Relaxed structures from a DFT study of interstitial C at the C core of the 90° Shockley partial in SiC (F-43m)

They can include metastable forms and reference structures, such as a clean host or a free molecule. Learned potentials proposed many of the starting structures, and made any amorphous part.

The defect in the dipole's cell (C289Si288), relaxed in r2SCAN:
577
Lattice="15.0888 -15.1411 0.0158 16.9147 15.1411 -0.0209 0 0 12.3218" pbc="T T T"
C 15.716 -12.927 0.015
Si 17.465 -12.285 0.015
C 12.059 -10.415 0.015
C 17.398 -10.399 0.009
Si 13.841 -9.778 0.013
C 8.444 -7.887 0.019
C 13.823 -7.884 0.009
Si 15.607 -7.255 0.007
Si 10.241 -7.243 0.006
C 15.64 -5.364 0.005
C 20.912 -5.392 0.002
Si 22.677 -4.797 0.013
Si 6.602 -4.697 0.013
Si 17.426 -4.736 0.002
C 22.7 -2.929 0.01
C 27.846 -2.898 0.004
C 6.527 -2.805 0.008
C 12.19 -2.824 0
Si 2.882 -2.197 0.014
Si 14.027 -2.197 0.002
C 2.628 -0.309 0.036
C 14.287 -0.313 0.002
Si 0.828 0.322 0.009
Si 6.057 0.361 0.019
C 16.275 2.212 -0.004
C 27.277 2.154 0.011
Si 18.08 2.839 -0.006
Si 29.054 2.832 0.001
Si 12.823 2.903 -0.001
C 18.154 4.731 -0.001
C 23.553 4.673 0.02
C 12.867 4.77 0.003
Si 19.952 5.349 0.004
Si 25.353 5.323 0.007
Si 14.63 5.381 0
C 9.34 7.249 -0.006
C 19.968 7.249 0.002
C 14.637 7.26 0.003
Si 11.101 7.865 0.015
Si 16.402 7.889 -0.001
Si 21.758 7.883 0.007
C 11.076 9.735 0.037
C 16.366 9.776 -0.004
C 21.733 9.786 -0.002
Si 12.826 10.363 0.001
Si 18.132 10.408 -0.006
C 18.038 12.297 -0.012
Si 14.485 12.913 -0.017
Si 24.439 -2.328 0.086
Si 10.912 0.504 0.138
Si 23.545 2.737 0.051
C 24.631 -0.487 0.268
Si 8.815 0.508 1.167
C 9.409 -2.733 1.45
C 25.507 -0.266 1.396
C 20.035 -10.366 1.531
Si 16.51 -9.771 1.55
C 11.131 -7.887 1.55
C 16.49 -7.886 1.547
C 21.778 -7.878 1.535
Si 12.93 -7.253 1.55
Si 18.259 -7.253 1.544
Si 23.548 -7.283 1.546
C 12.963 -5.352 1.548
C 18.283 -5.374 1.543
C 7.55 -5.301 1.549
Si 20.055 -4.759 1.544
Si 9.367 -4.662 1.51
Si 14.767 -4.729 1.546
C 20.126 -2.881 1.541
C 14.87 -2.837 1.547
Si 11.335 -2.151 1.526
Si 16.686 -2.205 1.538
C 22.097 -0.402 1.541
C 26.9 -0.425 1.495
C 16.924 -0.319 1.524
Si 18.751 0.305 1.497
Si 30.208 0.317 1.528
C 3.267 2.228 1.537
C 13.645 2.222 1.539
C 18.959 2.194 1.527
C 8.45 2.322 1.467
Si 20.799 2.792 1.532
Si 4.988 2.905 1.518
Si 15.424 2.851 1.538
Si 10.201 2.951 1.524
C 15.495 4.739 1.54
C 20.849 4.701 1.54
C 26.252 4.66 1.545
C 10.221 4.801 1.536
Si 6.7 5.405 1.507
Si 11.989 5.388 1.541
Si 17.276 5.367 1.539
C 22.669 7.246 1.548
C 17.292 7.259 1.539
Si 13.749 7.878 1.543
Si 19.073 7.888 1.54
C 13.715 9.758 1.544
C 19.044 9.786 1.537
Si 15.468 10.398 1.537
Si 20.824 10.428 1.536
C 15.379 12.286 1.528
Si 17.122 12.931 1.528
C 16.912 14.822 1.525
C 13.064 -12.933 1.556
Si 14.826 -12.294 1.556
C 14.743 -10.405 1.552
Si 11.137 -9.803 1.557
Si 7.545 -7.235 1.56
C 23.54 -5.43 1.552
Si 25.281 -4.795 1.608
C 3.83 -2.815 1.558
Si 21.892 -2.279 1.557
Si 26.996 -2.342 1.563
Si 5.615 -2.145 1.57
C 5.345 -0.257 1.616
C 11.752 -0.299 1.588
Si 3.491 0.343 1.568
Si 13.495 0.33 1.557
C 24.379 2.113 1.639
Si 26.284 2.722 1.567
Si 22.658 5.318 1.562
C 11.988 7.254 1.55
C 25.246 -2.915 1.669
Si 23.858 0.223 1.937
C 9.092 -0.276 2.893
Si 8.601 -2.104 3.022
Si 21.289 0.256 3.047
Si 7.582 2.95 3.015
C 7.583 4.805 3.042
C 15.724 -12.926 3.096
Si 17.473 -12.286 3.097
C 12.062 -10.413 3.095
C 17.4 -10.402 3.089
Si 13.843 -9.777 3.092
Si 19.153 -9.76 3.082
C 8.443 -7.887 3.098
C 13.825 -7.884 3.088
C 19.132 -7.889 3.082
Si 15.608 -7.255 3.086
Si 20.895 -7.274 3.079
Si 10.237 -7.232 3.086
C 15.64 -5.367 3.085
C 20.898 -5.418 3.083
C 10.255 -5.304 3.072
Si 22.663 -4.841 3.09
Si 12.078 -4.704 3.088
Si 17.423 -4.737 3.083
Si 6.654 -4.64 3.095
C 22.659 -3.018 3.09
C 17.518 -2.851 3.081
C 27.865 -2.895 3.107
C 12.159 -2.805 3.096
C 6.649 -2.671 3.094
Si 2.876 -2.199 3.093
Si 14.016 -2.19 3.089
Si 19.304 -2.229 3.079
C 2.638 -0.308 3.092
C 14.287 -0.307 3.11
C 19.502 -0.341 3.068
C 29.39 -0.328 3.074
Si 0.842 0.323 3.082
Si 10.863 0.348 3.09
Si 16.093 0.323 3.083
Si 27.588 0.289 3.086
C 21.654 2.148 3.099
C 11.015 2.24 3.058
C 16.281 2.212 3.076
C 27.278 2.17 3.088
C 5.827 2.352 3.07
Si 18.084 2.838 3.07
Si 29.057 2.835 3.074
Si 12.789 2.858 3.074
C 12.846 4.741 3.079
C 18.159 4.734 3.076
C 23.548 4.676 3.126
Si 25.354 5.324 3.09
Si 9.345 5.406 3.071
Si 14.619 5.366 3.079
Si 19.958 5.354 3.079
C 14.629 7.249 3.081
C 9.339 7.261 3.077
C 19.978 7.261 3.078
Si 11.105 7.864 3.091
Si 16.398 7.883 3.079
Si 21.773 7.901 3.083
C 11.087 9.726 3.11
C 16.363 9.771 3.077
C 21.764 9.826 3.076
Si 12.832 10.362 3.092
Si 18.129 10.405 3.075
C 18.034 12.295 3.07
Si 14.495 12.92 3.073
Si 6.02 0.502 3.218
Si 23.535 2.747 3.181
Si 24.324 -2.308 3.27
C 23.743 -0.501 3.82
Si 8.11 0.512 4.252
C 22.243 -0.509 4.447
C 8.441 2.323 4.55
C 13.059 -12.933 4.639
Si 14.824 -12.295 4.638
C 14.742 -10.406 4.633
C 20.033 -10.363 4.631
Si 11.154 -9.778 4.635
Si 16.51 -9.772 4.63
C 11.141 -7.872 4.626
C 16.489 -7.887 4.627
C 21.779 -7.879 4.619
Si 18.258 -7.256 4.623
Si 23.547 -7.28 4.634
Si 7.544 -7.234 4.638
Si 12.935 -7.247 4.627
C 12.968 -5.352 4.623
C 18.28 -5.379 4.623
C 23.544 -5.426 4.638
C 7.55 -5.303 4.634
Si 20.052 -4.771 4.621
Si 9.364 -4.664 4.624
Si 14.769 -4.73 4.624
C 20.115 -2.901 4.621
C 3.813 -2.834 4.627
C 14.874 -2.841 4.624
C 9.401 -2.735 4.62
Si 21.88 -2.334 4.617
Si 26.963 -2.268 4.634
Si 16.683 -2.205 4.621
Si 5.58 -2.147 4.631
C 26.749 -0.378 4.564
C 16.914 -0.319 4.623
Si 13.43 0.342 4.647
Si 18.71 0.314 4.607
Si 30.218 0.316 4.613
C 3.26 2.228 4.627
C 13.633 2.224 4.619
C 18.94 2.204 4.616
Si 15.42 2.848 4.615
Si 20.77 2.818 4.619
Si 26.352 2.811 4.647
Si 4.984 2.91 4.622
Si 10.196 2.905 4.597
C 15.492 4.737 4.619
C 20.838 4.719 4.625
C 26.286 4.714 4.626
C 10.217 4.772 4.606
Si 22.647 5.338 4.645
Si 6.702 5.402 4.593
Si 11.983 5.377 4.62
Si 17.275 5.364 4.617
C 11.986 7.246 4.628
C 17.29 7.255 4.618
C 22.665 7.257 4.629
Si 13.749 7.871 4.623
Si 19.072 7.884 4.619
C 13.719 9.746 4.625
C 19.04 9.778 4.615
Si 15.469 10.395 4.619
Si 20.819 10.419 4.615
C 15.384 12.283 4.614
Si 17.127 12.93 4.613
C 16.932 14.824 4.609
Si 25.297 -4.814 4.671
C 25.277 -2.962 4.718
Si 11.291 -2.153 4.651
C 5.172 -0.284 4.685
C 11.57 -0.268 4.694
Si 3.43 0.334 4.652
C 24.571 2.149 4.736
Si 24.983 0.264 4.949
C 7.83 -0.284 5.961
Si 21.464 0.255 6.044
Si 8.321 -2.138 6.095
C 19.596 -0.339 6.104
C 29.374 -0.338 6.142
Si 27.572 0.263 6.105
C 21.681 2.156 6.133
C 5.878 2.256 6.147
Si 7.591 2.935 6.103
C 7.581 4.791 6.127
Si 9.346 5.389 6.145
C 15.722 -12.926 6.18
Si 17.468 -12.284 6.178
C 12.059 -10.414 6.176
C 17.4 -10.397 6.171
Si 13.841 -9.777 6.174
Si 19.152 -9.742 6.164
C 8.443 -7.882 6.179
C 13.823 -7.883 6.17
C 19.137 -7.87 6.163
Si 15.607 -7.254 6.168
Si 20.906 -7.255 6.16
Si 10.24 -7.24 6.167
C 15.639 -5.364 6.166
C 20.924 -5.383 6.163
C 10.27 -5.329 6.153
Si 22.697 -4.787 6.177
Si 6.602 -4.696 6.174
Si 12.087 -4.715 6.163
Si 17.425 -4.735 6.163
C 22.749 -2.905 6.177
C 27.85 -2.914 6.167
C 6.528 -2.805 6.169
C 12.188 -2.823 6.162
C 17.522 -2.847 6.161
Si 2.885 -2.198 6.178
Si 14.024 -2.196 6.164
Si 19.317 -2.223 6.151
C 2.636 -0.31 6.204
C 14.282 -0.312 6.165
Si 0.839 0.323 6.182
Si 16.078 0.324 6.154
Si 6.058 0.361 6.18
C 16.272 2.213 6.158
C 27.278 2.157 6.176
C 11.071 2.349 6.152
Si 18.075 2.843 6.154
Si 23.541 2.757 6.215
Si 29.054 2.831 6.165
Si 12.823 2.902 6.158
C 18.152 4.734 6.16
C 23.548 4.683 6.184
C 12.866 4.77 6.162
Si 25.352 5.331 6.167
Si 14.629 5.38 6.161
Si 19.949 5.353 6.164
C 9.341 7.243 6.153
C 14.636 7.258 6.163
C 19.967 7.252 6.163
Si 11.104 7.856 6.172
Si 16.403 7.887 6.16
Si 21.757 7.886 6.167
C 11.081 9.719 6.194
C 16.367 9.773 6.159
C 21.733 9.788 6.158
Si 12.828 10.358 6.163
Si 18.133 10.406 6.157
C 18.041 12.295 6.154
Si 14.478 12.908 6.151
Si 24.519 -2.317 6.31
Si 10.912 0.503 6.299
C 25.06 -0.497 6.753
Si 8.815 0.506 7.328
C 26.589 -0.493 7.494
C 9.409 -2.733 7.611
C 22.137 -0.383 7.624
C 8.45 2.32 7.628
C 13.063 -12.935 7.716
Si 14.824 -12.294 7.718
C 14.742 -10.406 7.713
C 20.034 -10.367 7.692
Si 11.133 -9.804 7.716
Si 16.51 -9.771 7.711
C 11.13 -7.887 7.71
C 16.491 -7.885 7.707
C 21.776 -7.883 7.696
Si 12.929 -7.254 7.711
Si 18.261 -7.251 7.704
Si 23.546 -7.295 7.706
Si 7.545 -7.232 7.721
C 12.962 -5.353 7.709
C 18.287 -5.37 7.702
C 23.541 -5.449 7.712
C 7.55 -5.299 7.71
Si 20.06 -4.755 7.702
Si 9.367 -4.662 7.671
Si 14.766 -4.729 7.707
C 20.136 -2.872 7.694
C 3.832 -2.816 7.721
C 14.869 -2.837 7.709
Si 21.909 -2.274 7.699
Si 26.963 -2.329 7.713
Si 11.334 -2.151 7.689
Si 16.684 -2.204 7.7
Si 5.616 -2.146 7.732
C 16.92 -0.318 7.689
Si 3.496 0.343 7.732
Si 13.494 0.331 7.721
Si 18.742 0.311 7.661
Si 30.188 0.312 7.685
C 3.269 2.228 7.699
C 13.645 2.223 7.701
C 18.954 2.199 7.688
Si 26.269 2.725 7.713
Si 20.79 2.803 7.69
Si 4.989 2.904 7.68
Si 10.201 2.949 7.685
Si 15.423 2.852 7.701
C 15.494 4.739 7.702
C 20.845 4.709 7.702
C 26.245 4.664 7.702
C 10.221 4.797 7.697
Si 22.653 5.329 7.724
Si 6.699 5.402 7.668
Si 11.989 5.384 7.702
Si 17.275 5.368 7.701
C 11.988 7.247 7.711
C 17.291 7.259 7.702
C 22.667 7.252 7.709
Si 13.748 7.875 7.705
Si 19.073 7.888 7.702
C 13.714 9.753 7.707
C 19.044 9.784 7.699
Si 15.466 10.395 7.699
Si 20.825 10.428 7.699
C 15.376 12.28 7.691
Si 17.117 12.929 7.691
C 16.901 14.821 7.688
Si 25.289 -4.841 7.771
C 25.263 -3.001 7.848
C 5.348 -0.258 7.779
C 11.752 -0.298 7.751
C 24.377 2.107 7.799
Si 23.887 0.232 7.974
C 9.091 -0.277 9.055
Si 27.418 0.265 9.132
Si 19.152 -9.761 9.243
C 13.823 -7.888 9.249
C 19.13 -7.89 9.243
Si 15.607 -7.256 9.247
Si 20.893 -7.276 9.238
Si 10.236 -7.232 9.247
C 15.641 -5.367 9.245
C 20.897 -5.42 9.241
C 10.255 -5.304 9.234
Si 22.662 -4.851 9.242
Si 12.078 -4.704 9.249
Si 17.425 -4.736 9.242
C 22.665 -3.027 9.231
C 17.524 -2.849 9.238
Si 19.313 -2.225 9.232
Si 8.601 -2.104 9.184
C 19.535 -0.337 9.214
C 29.293 -0.336 9.184
Si 0.838 0.323 9.237
Si 16.096 0.324 9.248
Si 21.332 0.263 9.169
C 11.014 2.24 9.22
C 16.282 2.213 9.239
C 27.251 2.162 9.227
C 5.827 2.351 9.232
Si 18.085 2.839 9.235
Si 29.04 2.82 9.226
Si 7.581 2.948 9.177
Si 12.788 2.858 9.236
C 12.845 4.74 9.242
C 18.159 4.734 9.239
C 7.582 4.802 9.203
Si 25.352 5.325 9.248
Si 9.344 5.401 9.232
Si 14.618 5.366 9.242
Si 19.958 5.354 9.243
C 14.628 7.248 9.244
C 9.338 7.253 9.239
C 19.978 7.261 9.242
Si 16.398 7.882 9.241
Si 21.773 7.902 9.246
C 16.362 9.77 9.239
C 21.765 9.826 9.238
Si 18.128 10.404 9.237
C 18.033 12.293 9.23
Si 14.468 12.916 9.221
C 15.723 -12.927 9.256
Si 17.472 -12.286 9.257
C 12.054 -10.422 9.253
C 17.398 -10.403 9.25
Si 13.837 -9.782 9.251
C 8.443 -7.887 9.259
Si 6.654 -4.64 9.257
C 27.846 -2.899 9.264
C 12.159 -2.805 9.258
C 6.649 -2.672 9.256
Si 2.874 -2.2 9.253
Si 14.017 -2.19 9.252
C 2.636 -0.308 9.252
C 14.288 -0.306 9.273
Si 10.862 0.348 9.253
C 21.655 2.153 9.251
Si 23.528 2.761 9.327
C 23.545 4.682 9.282
Si 11.106 7.849 9.256
C 11.089 9.701 9.279
Si 12.825 10.361 9.251
Si 24.346 -2.352 9.377
Si 6.021 0.501 9.38
C 23.835 -0.522 9.759
Si 8.111 0.512 10.415
C 22.303 -0.514 10.54
C 26.737 -0.371 10.721
Si 30.181 0.312 10.734
C 8.441 2.322 10.712
C 16.909 14.824 10.749
C 13.047 -12.938 10.789
Si 14.817 -12.299 10.794
C 14.738 -10.409 10.793
C 20.032 -10.364 10.792
Si 11.152 -9.783 10.794
Si 16.507 -9.774 10.79
C 11.14 -7.875 10.786
C 16.487 -7.888 10.788
C 21.776 -7.881 10.779
Si 18.257 -7.256 10.783
Si 23.544 -7.283 10.793
Si 7.544 -7.236 10.8
Si 12.935 -7.249 10.788
C 12.968 -5.353 10.784
C 18.28 -5.378 10.782
C 23.536 -5.43 10.798
C 7.55 -5.304 10.796
Si 20.052 -4.77 10.779
Si 25.292 -4.824 10.826
Si 9.364 -4.665 10.786
Si 14.771 -4.73 10.785
C 20.12 -2.896 10.772
C 3.812 -2.834 10.788
C 14.878 -2.841 10.784
C 9.401 -2.736 10.782
Si 21.891 -2.337 10.752
Si 26.945 -2.266 10.787
Si 11.292 -2.153 10.813
Si 16.691 -2.205 10.781
Si 5.58 -2.147 10.792
C 5.17 -0.284 10.845
C 16.932 -0.32 10.781
Si 3.428 0.334 10.811
Si 13.43 0.342 10.808
Si 18.739 0.31 10.765
C 3.26 2.228 10.787
C 13.634 2.225 10.781
C 18.947 2.201 10.777
Si 15.421 2.848 10.777
Si 20.777 2.808 10.781
Si 26.342 2.802 10.795
Si 4.983 2.909 10.783
Si 10.196 2.905 10.759
C 15.492 4.737 10.781
C 20.841 4.713 10.787
C 26.282 4.707 10.785
C 10.216 4.771 10.768
Si 22.649 5.336 10.807
Si 6.7 5.4 10.753
Si 11.983 5.376 10.785
Si 17.275 5.364 10.78
C 11.986 7.244 10.796
C 17.29 7.255 10.781
C 22.665 7.255 10.791
Si 13.747 7.872 10.786
Si 19.072 7.883 10.781
C 13.716 9.749 10.787
C 19.04 9.778 10.776
Si 15.466 10.397 10.777
Si 20.818 10.419 10.777
C 15.376 12.287 10.765
Si 17.119 12.931 10.766
C 25.259 -2.973 10.863
C 11.57 -0.268 10.856
C 24.557 2.141 10.864
Si 24.939 0.257 10.958
C 7.83 -0.284 12.123
Si 21.527 0.242 12.223
Si 27.62 0.274 12.225
Si 19.15 -9.745 12.324
C 19.133 -7.874 12.324
Si 20.901 -7.259 12.32
C 10.27 -5.33 12.313
Si 12.087 -4.715 12.324
C 17.529 -2.847 12.321
Si 19.327 -2.224 12.311
Si 8.321 -2.139 12.256
C 19.629 -0.345 12.263
C 29.4 -0.334 12.29
Si 16.086 0.323 12.311
C 21.694 2.143 12.296
C 5.878 2.256 12.307
C 11.071 2.35 12.314
Si 7.591 2.936 12.264
C 7.581 4.793 12.288
Si 9.346 5.392 12.307
